DFT results

amorphous Ga-Zn oxide (Ga:Zn = 1:5), Zn atom (bonded to 4 O; 3.03 Å from the defect) (the lower in coupling of 2 such) at an O vacancy holding two H (charge 0; as two H on metals; the missing O was bonded to 2 Ga and 1 Zn; nearest metals Ga at 1.7 Å, Zn at 1.9 Å, Ga at 2.9 Å, Zn at 3.4 Å and Zn at 3.6 Å) / DFT-r2SCAN (remark: such values missed their lab check; a learned potential made the glass; includes a lasting rearrangement of the glass) / QCC C_Q for Zn-67 -21.4 MHz / asymmetry ηQ of the quadrupole coupling tensor 0.72
a-InGaZnO4, Zn atom (bonded to 5 O at 1.97 to 2.29 Å), defect-free quenched configuration #4 / LAK on r2SCAN geometries (remark: such values missed their lab check; a learned potential made the glass) / QCC C_Q for Zn-67 -24.3 MHz
amorphous In-Ga-Zn-O (In:Ga:Zn = 2:1:1), Zn atom (bonded to 4 O at 1.95 to 2.08 Å), defect-free quenched configuration #6 / DFT-r2SCAN (remark: such values missed their lab check; a learned potential made the glass) / QCC C_Q for Zn-67 49.0 MHz / asymmetry ηQ of the quadrupole coupling tensor 0.06
amorphous In-Ga-Zn-O (In:Ga:Zn = 2:3:1), Zn atom (bonded to 4 O; 2.14 Å from the defect) at an O vacancy (charge 0; the missing O was bonded to 2 In, 1 Ga and 1 Zn; nearest metals Ga at 1.6 Å, In at 1.7 Å, Zn at 2.1 Å, In at 2.5 Å and In at 3.5 Å) / LAK on r2SCAN geometries (remark: such values missed their lab check; a learned potential made the glass) / QCC C_Q for Zn-67 32.4 MHz
amorphous In-Ga-Zn-O (In:Ga:Zn = 3:1:2), Zn atom (bonded to 4 O; 3.37 Å from the defect) at interstitial H (charge -1; as H on metal; nearest metals Ga at 1.6 Å, Zn at 2.1 Å, In at 3.1 Å, Zn at 3.2 Å and In at 3.3 Å) / HSE06 on r2SCAN geometries (remark: such values missed their lab check; a learned potential made the glass; usually not the lowest form at this charge; includes a lasting rearrangement of the glass) / QCC C_Q for Zn-67 13.5 MHz
amorphous In-Ga-Zn-O (In:Ga:Zn = 1:3:6), Zn atom (bonded to 4 O at 1.83 to 2.10 Å), defect-free quenched configuration #4 / DFT-r2SCAN (remark: such values missed their lab check; a learned potential made the glass) / QCC C_Q for Zn-67 -27.6 MHz / asymmetry ηQ of the quadrupole coupling tensor 0.56
amorphous In-Ga-Zn-O (In:Ga:Zn = 1:3:2), Zn atom (bonded to 5 O at 2.05 to 2.14 Å), defect-free quenched configuration #3 / LAK on r2SCAN geometries (remark: such values missed their lab check; a learned potential made the glass) / QCC C_Q for Zn-67 18.4 MHz
amorphous In-Zn oxide (In:Zn = 2:1), Zn atom (bonded to 5 O; 3.28 Å from the defect) at an O vacancy (charge 0; the missing O was bonded to 2 In and 2 Zn; nearest metals In at 1.7 Å, Zn at 2.2 Å, In at 2.4 Å, Zn at 2.6 Å and Zn at 3.3 Å) / HSE06 on r2SCAN geometries (remark: such values missed their lab check; a learned potential made the glass) / QCC C_Q for Zn-67 18.5 MHz
amorphous In-Ga-Zn-O (In:Ga:Zn = 2:1:2), Zn atom (bonded to 4 O; 3.79 Å from the defect) at an O vacancy holding two H (charge +2; as one H on metal and a hydroxyl; the missing O was bonded to 3 In and 1 Ga; nearest metals Ga at 1.8 Å, In at 2.3 Å, In at 2.5 Å, In at 2.5 Å and Ga at 3.6 Å) / LAK on r2SCAN geometries (remark: such values missed their lab check; a learned potential made the glass) / QCC C_Q for Zn-67 9.0 MHz
amorphous indium zinc oxide with an atomic In:Zn ratio of 1:1, Zn atom (with a share of the trapped electrons; neighbours O at 2.00, 2.03 and 2.24 Å; nearest metal Zn at 2.64 Å; 1.71 Å from the defect) at an O vacancy (charge 0; the missing O was bonded to 1 In and 3 Zn; nearest metals Zn at 1.5 Å, Zn at 1.7 Å, Zn at 1.7 Å, Zn at 2.7 Å and In at 3.0 Å) / DFT-r2SCAN (remark: such values missed their lab check; a learned potential made the glass; it may ionize in a larger cell; includes a lasting rearrangement of the glass) / QCC C_Q for Zn-67 23.0 MHz / asymmetry ηQ of the quadrupole coupling tensor 0.59
amorphous In-Ga-Zn-O (In:Ga:Zn = 1:1:4), Zn atom (bonded to 4 O; 3.64 Å from the defect) at an O vacancy (charge +2; the missing O was bonded to 2 Ga and 1 Zn; nearest metals Zn at 2.6 Å, Ga at 3.0 Å, Zn at 3.1 Å, Ga at 3.1 Å and In at 3.1 Å) / DFT-r2SCAN (remark: such values missed their lab check; a learned potential made the glass; includes a lasting rearrangement of the glass; the sign means little, as η is near 1) / QCC C_Q for Zn-67 -16.4 MHz / asymmetry ηQ of the quadrupole coupling tensor 0.97
amorphous In-Ga-Zn oxide (In:Ga:Zn = 5:1:3), Zn atom (bonded to 3 O; to 4 O without the defect; 1.70 Å from the defect) at an O vacancy (charge 0; the missing O was bonded to 1 Ga and 2 Zn; nearest metals Ga at 1.6 Å, Zn at 1.7 Å, Zn at 1.8 Å, In at 3.0 Å and Ga at 3.4 Å) / LAK on r2SCAN geometries (remark: such values missed their lab check; a learned potential made the glass) / QCC C_Q for Zn-67 15.0 MHz
amorphous In-Ga-Zn-O (In:Ga:Zn = 1:1:2), Zn atom (bonded to 4 O; 3.91 Å from the defect) at an O vacancy holding one H (charge +1; as H on metal; the missing O was bonded to 1 In, 1 Ga and 2 Zn; nearest metals Zn at 1.9 Å, Ga at 1.9 Å, In at 2.2 Å, Zn at 2.4 Å and In at 3.4 Å) / LAK on r2SCAN geometries (remark: such values missed their lab check; a learned potential made the glass) / QCC C_Q for Zn-67 17.7 MHz
amorphous In-Ga-Zn-O (In:Ga:Zn = 4:2:3), Zn atom (bonded to 4 O; 3.25 Å from the defect) at an O vacancy holding one H (charge -1; as H on metal; the missing O was bonded to 3 In and 1 Zn; nearest metals In at 2.2 Å, In at 2.2 Å, Zn at 2.3 Å, In at 2.3 Å and Ga at 3.2 Å) / DFT-r2SCAN (remark: such values missed their lab check; a learned potential made the glass; it may ionize in a larger cell; metals trap two of the electrons, and in HSE06 such forms are almost never as stable as charge +1) / QCC C_Q for Zn-67 26.9 MHz / asymmetry ηQ of the quadrupole coupling tensor 0.54
amorphous In-Zn oxide (In:Zn = 1:3), Zn atom (bonded to 4 O; 3.90 Å from the defect) at interstitial H (charge +1; as a hydroxyl; nearest metals Zn at 2.3 Å, In at 2.7 Å, Zn at 2.7 Å, Zn at 2.8 Å and In at 2.8 Å) / LAK on r2SCAN geometries (remark: such values missed their lab check; a learned potential made the glass) / QCC C_Q for Zn-67 -16.6 MHz
amorphous indium zinc oxide with an atomic In:Zn ratio of 5:1, Zn atom (bonded to 4 O at 1.88 to 2.38 Å), defect-free quenched configuration #1 / HSE06 on r2SCAN geometries (remark: such values missed their lab check; a learned potential made the glass) / QCC C_Q for Zn-67 41.1 MHz